{"formula": "OH-terminated amorphous SiO2 (4.1 OH nm⁻²)", "case": "reaction O-H* + Ru(tmm)(CO)3 → O-Ru(CO)3(tmm·H)* (Ru(tmm)(CO)3 = tricarbonyl(trimethylenemethane)ruthenium) at a full inhibitor layer of acetic acid (bound by AcOH + OH* → C2H3O2* + H2O; 3.4 per nm²), less one molecule per cell,, 1.45 nm² periodic slab, gas held at 10 Pa", "xc": "transition-state theory on rev-vdW-DF2//r2SCAN+rVV10", "remark": "not checked against measurements; one patch of a glass that a learned potential made; the product can fall back, so it assumes a further step that takes 1 s; the slab has a lower form; with estimated vibrations", "log10 of the net rate per site in s⁻¹ at 150 °C, ignoring competing reactions": -12.0, "log10 of the net rate per site in s⁻¹ at 250 °C, ignoring competing reactions": -12.5, "log10 of the net rate per site in s⁻¹ at 350 °C, ignoring competing reactions": -12.8}